Formula & Case & Functional & Remark & Infrared intensity (per cell, summed over both in-plane directions) [km/mol] \\
\hline
bare Si(100), with buckled dimers (p(2×2)) & band of the antisymmetric Si-C stretch of CH3 bonded to Si (mixed with the rock of CH3 bonded to Si; one mode per cell) at the reacting site after the step SiMe3(NMe2) → SiMe3* + NMe2*, 1.2 nm² cell & PBEsol & not checked against measurements; the product may have lower forms; rough, from few k-points & 22 \\